r²SCAN gives CuAu-type InGaAs2 a density of 5.436 g/cm³, a mean distance to the nearest neighbour of 2.518 Å, a lattice constant a of 4.155 Å, a lattice constant c of 5.918 Å and a shortest distance from Ga to another atom of 2.484 Å. r²SCAN gives In3AlSbN3 in Pmm2 a density of 6.177 g/cm³, a mean distance to the nearest neighbour of 2.140 Å, a lattice constant a of 3.669 Å, a lattice constant b of 7.264 Å, a lattice constant c of 5.398 Å and a mean distance from the N site to its 4 nearest neighbours of 2.178 Å. r²SCAN gives Co3Si2 in R-3m a density of 6.610 g/cm³, a mean distance to the nearest neighbour of 2.308 Å, a lattice constant a of 4.822 Å, a lattice constant c of 17.43 Å and a mean distance from the Si site to its first shell of neighbours of 2.364 Å. r2SCAN+D3(BJ) gives Pt3STe4Se in R3 a density of 9.657 g/cm³, a mean distance to the nearest neighbour of 2.576 Å, a lattice constant a of 6.777 Å, a lattice constant c of 15.65 Å, a mean distance from Se to its 3 nearest neighbours of 2.588 Å and a mean distance from Te to its 3 nearest neighbours of 2.664 Å. r²SCAN predicts that TiVC2 in P4/mmm has a density of 5.361 g/cm³, a mean distance to the nearest neighbour of 2.108 Å, a mean distance from Ti to its 6 nearest neighbours of 2.119 Å and a mean distance from V to its 6 nearest neighbours of 2.119 Å. HSE gives LuScIn2N4 in Cmmm a density of 8.407 g/cm³, a mean distance to the nearest neighbour of 2.300 Å, a lattice constant a of 6.550 Å, a lattice constant b of 9.309 Å, a lattice constant c of 3.275 Å and a mean distance from the Lu site to its 6 nearest neighbours of 2.357 Å. r²SCAN gives Rb2SCl6 in Fm-3m a density of 2.802 g/cm³, a mean distance to the nearest neighbour of 2.598 Å, a lattice constant a of 9.952 Å and a mean distance from the S site to its 6 nearest neighbours of 2.334 Å. r²SCAN gives SnSi2 in C2/m a density of 3.963 g/cm³, a mean distance to the nearest neighbour of 2.427 Å, a lattice constant a of 13.53 Å, a lattice constant b of 4.100 Å, a lattice constant c of 5.834 Å and a β of the conventional cell of 115.1 °. r²SCAN predicts that Cs5AgI4 in I4/mmm has a density of 3.635 g/cm³, a mean distance to the nearest neighbour of 3.866 Å, a lattice constant a of 5.491 Å, a lattice constant c of 38.80 Å and a mean distance from the I site to its 6 nearest neighbours of 3.885 Å. r²SCAN gives MgZrRh in P4/nmm a density of 6.645 g/cm³, a mean distance to the nearest neighbour of 2.767 Å, a lattice constant a of 3.275 Å, a lattice constant c of 10.18 Å and a mean distance from the Rh site to its 12 nearest neighbours of 2.941 Å. r²SCAN predicts that K2AuAs in Cmcm has a density of 4.930 g/cm³, a mean distance to the nearest neighbour of 2.933 Å, a lattice constant a of 9.945 Å, a lattice constant b of 7.585 Å, a lattice constant c of 6.253 Å and a mean distance from the K site to its 15 nearest neighbours of 3.710 Å. r²SCAN predicts that Sr4Zn2SbAsBi2 in Cm has a density of 5.602 g/cm³, a mean distance to the nearest neighbour of 2.855 Å, a lattice constant a of 18.93 Å, a lattice constant b of 4.557 Å, a lattice constant c of 7.531 Å and a β of the conventional cell of 90.14 °. r2SCAN+D3(BJ) gives ScBiAs2Se4Te2 in Cm a density of 5.995 g/cm³, a mean distance to the nearest neighbour of 2.670 Å, a lattice constant a of 19.76 Å, a lattice constant b of 3.937 Å, a lattice constant c of 6.983 Å and a β of the conventional cell of 96.19 °. r²SCAN predicts that Rh2CuAl2 in P3m1 has a density of 7.233 g/cm³, a mean distance to the nearest neighbour of 2.471 Å, a lattice constant a of 4.104 Å, a lattice constant c of 5.090 Å and a mean distance from the Rh site to its 11 nearest neighbours of 2.628 Å. r²SCAN gives Rb2SeCl4I2 in I4/mmm a density of 3.552 g/cm³, a mean distance to the nearest neighbour of 2.803 Å, a lattice constant a of 7.673 Å, a lattice constant c of 10.25 Å and a mean distance from I to its nearest neighbour of 2.805 Å. r²SCAN predicts that CsScSTe in R3m has a density of 4.567 g/cm³, a mean distance to the nearest neighbour of 2.945 Å, a lattice constant a of 4.093 Å, a lattice constant c of 25.37 Å and a mean distance from the Sc site to its 6 nearest neighbours of 2.805 Å. r²SCAN gives Y3Li2Ag in P4/mmm a density of 4.266 g/cm³, a mean distance to the nearest neighbour of 3.181 Å, a lattice constant a of 3.692 Å, a lattice constant c of 11.10 Å and a mean distance from the Li site to its 8 nearest neighbours of 3.229 Å. rVV10 gives Pb4S3SeTe4 in P3m1 a density of 6.845 g/cm³, a mean distance to the nearest neighbour of 2.938 Å, a lattice constant a of 3.961 Å, a lattice constant c of 27.03 Å and a mean distance from the Pb site to its 6 nearest neighbours of 3.145 Å. r²SCAN predicts that In2GaAlN4 in P3m1 has a density of 6.018 g/cm³, a mean distance to the nearest neighbour of 1.993 Å, a lattice constant a of 3.337 Å, a lattice constant c of 10.94 Å and a mean distance from the N site to its 4 nearest neighbours of 2.049 Å. GGA-PBEsol predicts that Cd3BiBr2Cl in Pm has a density of 4.659 g/cm³, a mean distance to the nearest neighbour of 2.627 Å, a lattice constant a of 7.443 Å, a lattice constant b of 4.778 Å, a lattice constant c of 7.483 Å and a β of the conventional cell of 96.76 °. r²SCAN predicts that Hg3Mn3Se4Te2 in P3m1 (remark: not the ground state) has a density of 6.249 g/cm³, a mean distance to the nearest neighbour of 2.610 Å, a lattice constant a of 4.388 Å, a lattice constant c of 21.32 Å and a mean distance from the Hg site to its 4 nearest neighbours of 2.712 Å. r²SCAN gives In8N5P3 in P3m1 a density of 5.922 g/cm³, a mean distance to the nearest neighbour of 2.265 Å, a lattice constant a of 3.769 Å, a lattice constant c of 24.65 Å and a mean distance from the In site to its first shell of neighbours of 2.296 Å. r²SCAN gives Hf2MoAg in P4/mmm a density of 12.30 g/cm³, a mean distance to the nearest neighbour of 2.873 Å, a lattice constant a of 3.373 Å, a lattice constant c of 6.655 Å and a mean distance from the Ag site to its 14 nearest neighbours of 3.144 Å. GGA-PBEsol predicts that MgCd2HgTe4 in P2/m has a density of 7.415 g/cm³, a mean distance to the nearest neighbour of 2.957 Å, a lattice constant a of 7.362 Å, a lattice constant b of 4.212 Å, a lattice constant c of 7.366 Å and a β of the conventional cell of 109.7 °.